[hybrid DFT (HSE06)] Cr2O8RhW (No. 65): calculated band gap = 1.20 eV
[hybrid DFT (HSE06)] Cl9Cs3InMn2 (No. 164): calculated band gap = 0.29 eV
[GW (G0W0 from r2SCAN)] GaNbO4 (No. 82): calculated band gap = 7.68 eV
[hybrid DFT (HSE06)] CrCuRbSSeTe (No. 11): calculated band gap = 0.00 eV
[hybrid DFT (HSE06)] Ni4S4Ti (No. 121): calculated band gap = 1.09 eV
[DFT (r2SCAN)] Al2Ga5Zn2 (No. 46): calculated band gap = 0.00 eV
[GW (G0W0 from r2SCAN)] Pb3O4 (P42/mbc): calculated band gap = 2.51 eV [measured: band gap = 2.14 eV (red lead)]
[DFT (r2SCAN)] HfScSn (No. 129): calculated band gap = 0.00 eV
[hybrid DFT (HSE06)] C5H11Cl2NO2PtS (No. 1): calculated band gap = 4.48 eV
[DFT (r2SCAN)] Pt2Si3Ti3 (No. 63): calculated band gap = 0.00 eV
[hybrid DFT (HSE06)] Cl4O2PuRb2 (No. 12): calculated band gap = 2.75 eV
[hybrid DFT (HSE06)] Ce6AmO12 (R-3): calculated band gap = 0.15 eV
[hybrid DFT (HSE06)] AmCl6Rb2 (No. 87): calculated band gap = 1.82 eV
[DFT (r2SCAN)] AgCu3Pd2 (No. 123): calculated band gap = 0.00 eV
[hybrid DFT (HSE06)] gammas-FeLi2O4Si: calculated band gap = 3.64 eV
[hybrid DFT (HSE06)] GaSn4Sb5 (R3m): calculated band gap = 0.48 eV
[r2SCAN+rVV10] C14H10BrN3 (No. 9): calculated band gap = 2.18 eV
[hybrid DFT (HSE06)] Mn3Pa2O8 (C2/m): calculated band gap = 2.60 eV
[hybrid DFT (HSE06)] Cs3PaSn2S6 (C2/m): calculated band gap = 2.03 eV
[r2SCAN+rVV10] Ac2NI3 (C2/m): calculated band gap = 1.52 eV
[DFT (r2SCAN)] FeGe4La2Ni (No. 38): calculated band gap = 0.00 eV
[r2SCAN+rVV10] AgBr6EuFr2 (No. 225): calculated band gap = 0.00 eV
[hybrid DFT (HSE06)] CrFr2H6K (No. 225): calculated band gap = 4.64 eV
[DFT (r2SCAN)] AlCa2O5Rh (No. 36): calculated band gap = 1.90 eV